r2SCAN+rVV10 predicts that the etch step (*Ge)Ge(OH)3 + H2O(g) → *GeH + Ge(OH)4(g) (H2O breaking the last Ge-Ge back bond; once the site has reacted with 2 H2O) on (111)-oriented germanium in which every top surface atom carries one H atom (1.25 nm² surface cell) (remark: may include the relief of strain in an etched pit) has a zero-point contribution to ΔE_rxn from separated reactants to separated products of -0.04 eV.